Computed values

Within PBEsol, MgRhCuSn (space group F-43m) is found to have an elastic constant C44 of 75.33 GPa, a Drude plasma energy (mean over directions) of 6.701 eV, a resistivity times mean free path, ρλ (mean over directions) of 8.987 10⁻¹⁶ Ω m² and a Poisson's ratio (Hill average) of 0.374.